Simulation summary

crystal	space group	method	result	measured
monoclinic Ni6Rh2Zn	C2/m	r2SCAN	mean Bader basin volume (Ni) 10.8 Å³; mean Bader basin volume (Rh) 14.8 Å³; mean Bader basin volume (Zn) 10.4 Å³	-
rocksalt neodymium nitride	-	r2SCAN	elastic constant (C11) 295 GPa; elastic constant (C12) 73.8 GPa; elastic constant (C44) 98.1 GPa	-
tetragonal MoNiV	P4/nmm	r2SCAN	mean Bader charge (V) 0.92 e; mean Bader charge (Mo) -0.28 e; mean Bader charge (Ni) -0.64 e	-
trigonal CdMnO6Te	P-31c	r2SCAN+U	site moments (Mn) 2.62 μB	-
beta-manganese tetraborate	-	GW (G0W0@r2SCAN)	calculated least direct gap 7.94 eV; calculated band gap with spin-orbit coupling 7.93 eV; quasiparticle weight at valence top 0.80; quasiparticle weight at conduction bottom 0.79	-
monoclinic K2C2O4·H2O	C2/c	r2SCAN	volume 13 Å³/atom	-
Na5B2P3O13	P21	r2SCAN	density 2.71 g/cm³	density 2.68 g/cm³
hexagonal Ni2P2SrY	P63/mmc	r2SCAN	shear modulus 55.3 GPa; Young's modulus 141 GPa; Poisson ratio 0.27; density 5.39 g/cm³; hydrostatic bulk modulus 102 GPa; universal anisotropy index 0.14	-
Ni2IrZn	Pmm2	r2SCAN	reflectance (450 nm) 60 %; reflectance (550 nm) 63 %; reflectance (633 nm) 66 %; reflectance (650 nm) 66 %	-
monoclinic PmRb2SmTe4	P2/m	r2SCAN+rVV10	hole mass (along b) 0.39 m_e; hole mass (along a) 0.39 m_e; hole mass (normal to the ab plane) 2.3 m_e	-
trigonal Ag2CeCl9K3	P-3m1	r2SCAN+rVV10	band centre from the valence band top (filled shells, Ce 4f) -1.84 eV; electrons per atom (filled shells, Cl 3p) 5.5; band centre from the valence band top (filled shells, Cl 3p) -3.04 eV	-
hexagonal In2Pd3Sr	P6/mmm	r2SCAN	nearest neighbours (Pd–In) 2.72 Å; nearest neighbours (Sr–In) 3.39 Å	-